Simulation summary

Co$_{2}$NiO$_{6}$ (space group No. 64) / hybrid DFT (HSE06) / electronic permittivity 8.31 / refractive index 2.88 / birefringence 1.510 / reflectance below the gap 0.235 / electronic polarisability 15.1 Å³ per formula unit